According to RPBE on r2SCAN geometries, dissolved Ge in platinum dialuminide (Fm-3m) (chemical potentials bounded by the elemental phases or spontaneous vacancy formation, competing compounds not considered) (remark: the same calculation in r2SCAN missed its lab check) has an equilibrium activation energy Q for diffusion via Al vacancies in the Pt-rich limit, measured from its lowest-energy site of 1.73 eV and an activation energy for Al-vacancy-mediated diffusion at equilibrium under Al-rich conditions, referenced to the most stable site of 4.40 eV.